{"formula": "InGa4As2Sb3(100) surface", "sg": "I-4m2", "case": "d_slab = 4.3 Å", "xc": "r2SCAN meta-GGA", "mean nearest-neighbour distance [angstrom]": 2.514, "slab thickness between the outermost nuclei [angstrom]": 3.626, "min. internuclear distance [angstrom]": 2.383}
{"formula": "AgTlI2(100) surface", "sg": "I4/mcm", "case": "d_slab = 12.3 Å", "xc": "sX-LDA", "computed electronic band gap [eV]": 2.05}
{"formula": "MgAg2AsS4", "sg": "I-4", "case": "neutral magnesium vacancy, 32-site supercell, all Δμ = 0 relative to the elemental phases", "xc": "HSE06 hybrid DFT", "remark": "doubtful: it includes the strain energy of another functional's geometry", "energy of formation [eV]": 2.13}
{"formula": "FeCo7", "sg": "Fm-3m", "case": "substitutional manganese on the iron site, 1-in-4 replacement", "xc": "DFT (PBEsol)", "a-axis lattice constant [angstrom]": 6.957, "mean distance between the dopant and its 12 nearest neighbours [angstrom]": 2.465, "volume change per atom [%]": -0.097}